Calculated properties

Formula  Space group  System  Functional  Result
O₄SiZr  I4₁/amd, #141  hydrogen dopant on an oxygen site, on 1 of 24 sublattice sites  r2SCAN+rVV10  net spin moment of the cell 1 μB; largest spin moment on one atom 0.213 μB
CoRuSi₃V  R3m, #160  neutral vacant cobalt site, 24-atom supercell  r²SCAN  density of states within about 0.4 eV of the Fermi level 0.522 states/eV per atom
Cd₂Sr  Imma, #74  -  PBEsol  density of states within about 0.2 eV of the Fermi level 0.679 states/eV per atom
Ga₂NbV₂  -  film with its surfaces parallel to the (001) planes, ~10 Å slab cut parallel to the {110} planes of the tetragonal parent structure  r²SCAN  net magnetic moment 0.42 μB per atom